Calculated properties

Crystal & Space group & System & Theory & Remark & Result \\
\hline
Ta2W3Mo2 & - & film, in (10-11) orientation,, ≈11-Å-thick layer with the outermost Ta substituted by Al, indices in the ordered crystal's lattice basis & DFT-LDA & - & density of states within about 0.2 eV of the Fermi level 0.590 states/eV per atom \\
VPt3Zn2 & - & film, in (110) orientation,, approximately 8 Å in thickness, {110}-oriented in the parent tetragonal frame, palladium in place of the outermost platinum & HSE06 hybrid DFT & - & density of states within about 0.2 eV of the Fermi level 0.344 states/eV per atom \\
Ti2WRu & P4/mmm & - & DFT (PBEsol) & - & density of states within about 0.2 eV of the Fermi level 0.754 states/eV per atom; mean Fermi velocity 5.173 10⁵ m/s; shear modulus (Hill average) 93.12 GPa; Young's modulus (Hill average) 244.7 GPa; elastic constant C11 347.3 GPa; elastic constant C12 166.8 GPa \\
Fe2CoNi3(100) slab & Cmmm & film thickness 5.2 Å & r2SCAN meta-GGA & doubtful & density of states within about 0.2 eV of the Fermi level 0.753 states/eV per atom; spin polarisation near the Fermi level -73.67 % \\
Pt2Pd4In & C2/m & - & DFT (PBEsol) & - & density of states within about 0.2 eV of the Fermi level 0.961 states/eV per atom; shear modulus (Hill average) 62.95 GPa; Young's modulus (Hill average) 171.5 GPa; Poisson's ratio (Hill average) 0.362; longitudinal speed of sound in a polycrystal 4.489 km/s; transverse speed of sound in a polycrystal 2.085 km/s \\
Nb2W6Mo3(110) slab & C2/m & film thickness 8.8 Å & DFT (PBEsol) & - & density of states within about 0.2 eV of the Fermi level 0.841 states/eV per atom \\
FeCoAl2(110) slab & Fm-3m & film thickness 6.0 Å & DFT (PBEsol) & - & density of states within about 0.2 eV of the Fermi level 1.203 states/eV per atom; spin polarisation near the Fermi level -63.05 %; largest spin moment on one atom 1.767 μB \\
RuCo3 & P-6m2 & (11-20) surface, 3.8 Å film & HSE06 hybrid DFT & - & density of states within about 0.2 eV of the Fermi level 0.216 states/eV per atom; spin polarisation near the Fermi level 27.96 %; largest spin moment on one atom 2.175 μB \\
Ni3Fe(110) slab & P4/mmm & film thickness 3.5 Å & DFT (PBEsol) & - & density of states within about 0.2 eV of the Fermi level 1.385 states/eV per atom; spin polarisation near the Fermi level -71.02 %; largest spin moment on one atom 2.973 μB \\
Sc3PtGa5(10-10) slab & P-62m & film thickness 17.2 Å & DFT (PBEsol) & - & density of states within about 0.2 eV of the Fermi level 0.445 states/eV per atom \\
Ti2W & I4/mmm & - & r2SCAN+SOC & - & density of states within about 0.2 eV of the Fermi level 1.599 states/eV per atom; mean Fermi velocity 2.602 10⁵ m/s \\
V7Pt(100) slab & I4/mmm & film thickness 8.4 Å & r2SCAN+SOC & - & density of states within about 0.2 eV of the Fermi level 1.006 states/eV per atom \\
VW & - & film, in (001) orientation,, ~9 Å thick ({110} of the parent cubic lattice), outermost V replaced by Ti & WC & - & density of states within about 0.2 eV of the Fermi level 1.048 states/eV per atom \\
Ca6Zn5Sn(001) slab & Immm & film thickness 7.7 Å & DFT (PBEsol) & - & density of states within about 0.2 eV of the Fermi level 0.799 states/eV per atom \\
Zr6Ga2Al & - & (10-10) film, about 13 Å thick (on the ordered crystal's own axes), with Zn for the outermost Ga & HSE06 hybrid DFT & - & density of states within about 0.2 eV of the Fermi level 1.092 states/eV per atom \\
ZrCoGe(100) slab & P4/nmm & film thickness 9.5 Å & DFT (PBEsol) & - & density of states within about 0.2 eV of the Fermi level 0.707 states/eV per atom \\
La2ScTe2S2(100) slab & I4/mmm & film thickness 11.9 Å & r2SCAN+D3(BJ)-ATM & doubtful & density of states within about 0.2 eV of the Fermi level 0.463 states/eV per atom \\
SmCuSi & P63/mmc & - & TM & - & density of states within about 0.2 eV of the Fermi level 2.587 states/eV per atom; spin polarisation near the Fermi level 87.90 %; largest spin moment on one atom 5.220 μB \\
Hf2S3 & C2/m & - & r2SCAN meta-GGA & - & density of states within about 0.2 eV of the Fermi level 0.400 states/eV per atom \\
Sc2Zn3Al & P63/mmc & (10-10) surface, 4.5 Å film & DFT (PBEsol) & - & density of states within about 0.2 eV of the Fermi level 1.141 states/eV per atom \\
W5Mo7(100) slab & C2/m & film thickness 13.3 Å & DFT (PBEsol) & doubtful & density of states within about 0.2 eV of the Fermi level 0.667 states/eV per atom \\
Pt2Ni & I4/mmm & - & HSE06 hybrid DFT & - & density of states within about 0.2 eV of the Fermi level 0.351 states/eV per atom; spin polarisation near the Fermi level -19.90 %; largest spin moment on one atom 1.309 μB \\
UPdSn(10-10) slab & P63/mmc & film thickness 4.3 Å & PBEsol+D3(BJ) & - & density of states within about 0.2 eV of the Fermi level 1.979 states/eV per atom; spin polarisation near the Fermi level 48.20 %; largest spin moment on one atom 2.276 μB \\
SrMg4Ga2(100) slab & Cmmm & film thickness 4.5 Å & HSE06 hybrid DFT & doubtful & density of states within about 0.2 eV of the Fermi level 0.464 states/eV per atom \\